Calculated properties

Within r²SCAN+rVV10, a single H adatom on Cu(111) is found to have a distance to the nearest Cu atom (at the easiest hop's saddle) of 1.65 Å, a height above the clean surface's outermost atom (at the easiest hop's saddle) of 1.11 Å, a Bader charge (at the easiest hop's saddle) of -0.27 e and a magnitude of its Hirshfeld spin moment (at the easiest hop's saddle) of 0.00 μB.